DFT results

When a Ge_{Zn} center in LiNbO3-type ZnGeO₃ in R3c, no. 161 (under the most favorable growth conditions for the defect) is calculated with r²SCAN with HSE06 band edges (remark: further charges may be stable), the formation energy with Fermi level in mid gap is -1.53 eV.
We ran DFT-HSE06 on a vacancy of Ga next to interstitial H in β-Ga2O3 in C2/m (remark: v_Ga–H_i can rearrange into a lower defect) and found that its metastable transition level above valence band (0/-1) is 1.09 eV and its metastable transition level below conduction band (0/-1) is 3.10 eV.
When monoclinic AsSe₂ in C2, no. 5 is calculated with r²SCAN+rVV10, the exfoliation energy is 17.9 meV/Å², the exfoliation energy is 96 meV/atom, the layer ionisation energy is 5.47 eV and the layer electron affinity is 3.47 eV.
When a V_{Ge}⁰ center in β-GeSe₂ (4e site (0.17, 0.15, 0.28), under Ge-rich conditions) is calculated with r²SCAN+rVV10, the change of net moment is 0.0 μB.
We ran r²SCAN with HSE06 band edges on an In_{Cd} center in tetragonal CdGeN₂ in I4̄2d, no. 122 and found that its transition level above valence band (+1/0) is 2.01 eV and its transition level below conduction band (+1/0) is 0.02 eV.
We ran DFT-r2SCAN on a (001)-oriented monoclinic SrB₂S₄ surface in P2₁/c, no. 14 (outermost layer Sr, subsurface BS) and found that its tensile surface stress averaged over directions is 0.3 N/m.
When a V_{Co}⁰ center in tetragonal SmCo₄B₄ in P4₂/n, no. 86 (Co-rich limit) is calculated with DFT-r2SCAN, the unrelaxed formation energy is 2.71 eV and the change of net moment without 4f moments is 1.5 μB.
We ran DFT-r2SCAN on a (001)-oriented orthorhombic Ag₃AuF₈ surface in C222, no. 21 (outermost layer a half layer of AgF₂, subsurface Ag) and found that its surface energy is 0.37 J/m2.
We ran r²SCAN+rVV10 on a (001)-oriented triclinic UTe₄Br₅ surface in P1̄, no. 2 (outermost layer Br, subsurface Br and Br) and found that its moment within spheres of topmost atoms (U) is 1.94 μB.
When a (103)-oriented tetragonal YMnSi surface in P4/nmm, no. 129 (outermost layer Si, subsurface Y (out of YMn), Mn (out of YMn) and Si) is calculated with DFT-r2SCAN, the moment within spheres of topmost atoms (Mn) is 3.67 μB.
We ran DFT-r2SCAN on orthorhombic InS in Pnnm, no. 58 and found that its energy of formation is -0.70 eV/atom. As measured, it has a formation enthalpy of -138.1 kJ/mol (298.15 K).
When a (100)-oriented triclinic K₂Mn(SO₄)₂·2H₂O surface in P1̄, no. 2 (outermost layer O, subsurface O, O and H, from the bulk band edges) is calculated with DFT-HSE06, the electron affinity is 0.76 eV.
When a (120)-oriented orthorhombic Ca₅Al₂Bi₆ surface in Pbam, no. 55 (outermost layer a half layer of Ca, subsurface CaBi) is calculated with r²SCAN+rVV10, the work function is 3.77 eV.
We ran r²SCAN with HSE06 band edges on Al vacancy in Sr6Sc2Al4O15 in C2 (site 4c at 0.19 0.04 0.76, in the growth that favours it most) (remark: further charges may be stable) and found that its formation energy with Fermi level at valence band top (charge -3) is 9.98 eV.
We ran DFT-HSE06 on F on O's site in MgCdO2 in Cm (site 2a at 0.31 0 0.46) and found that its transition level above valence band (+1/0) is 2.36 eV and its transition level below conduction band (+1/0) is 0.06 eV.
We ran DFT-HSE06 on the (110) surface of CuC2N3 in Cmcm (ending in N over 2 C, from the bulk band edges) and found that its ionization energy is 6.56 eV.
We ran DFT-r2SCAN on a dilute B_{Si} center in monoclinic ordered NiGe₀.₇₅Si₀.₂₅ in P2₁/m, no. 11 (remark: with a chemical potential of -0.53 eV for the replaced atom) and found that its heat of solution from its element is 0.98 eV.
We ran DFT-HSE06 on an O_{F} center in orthorhombic YF₃ (Wyckoff 4c, x = 0.48, y = 0.25, z = 0.91) and found that its transition level above valence band (+1/0) is 1.91 eV, its transition level below conduction band (+1/0) is 8.34 eV, its transition level above valence band (0/-1) is 4.21 eV and its transition level below conduction band (0/-1) is 6.03 eV.
We ran DFT-r2SCAN on the (101) surface plane of tetragonal Ni₂O(PO₄) in I4₁/amd, no. 141 (outermost layer a half layer of O, subsurface O and 3 Ni) and found that its work function is 5.65 eV.
We ran r²SCAN with HSE06 band edges on F on O's site in HfGeO4 in I41/a and found that its emission width at 300 K (hole capture at charge -1) is 0.77 eV.
When a Si_{Ga} center in orthorhombic La₂CuGaSe₅ in Cmc2₁, no. 36 (under the most favorable growth conditions for the defect) is calculated with r²SCAN+rVV10 with HSE06 band edges, the formation energy with Fermi level in mid gap is 0.93 eV.
When the B_{C}-Hᵢ complex in 4H-SiC is calculated with DFT-r2SCAN, the binding energy (positive if they attract) (B_C(-1) + H_i(+1) → B_C–H_i(0)) is 1.69 eV and the binding energy (positive if they attract) (B_C(-1) + H_i(-1) → B_C–H_i(-2)) is -0.53 eV.
We ran DFT-HSE06 on the Sr_{Hf}-Zr_{Hf} complex in orthorhombic HfO₂ in Pca2₁, no. 29 (remark: the host may rearrange around Sr_Hf–Zr_Hf(+2); the host may rearrange around Sr_Hf–Zr_Hf(+1)) and found that its transition level above valence band (+2/+1) is 0.56 eV and its transition level below conduction band (+2/+1) is 5.52 eV.
We ran r²SCAN+rVV10 on the (100) surface of La6P2Se3S in C2/m (ending in La2SeS over La2PSe) and found that its work function is 2.19 eV.